compound; space group; system; method; remark; binding energy to the dislocation in charge state 0 (positive = attractive) [eV]
Si; Fd3̄m, no. 227; Pb_Si at the 30° Shockley partial, Burgers vector 1/6⟨112⟩, line along ⟨110⟩, glide plane (111), core structure: glide set, with its core atoms paired along the line, one defect per 15.4 Å of line; DFT (r2SCAN); this method missed its lab check; 0.41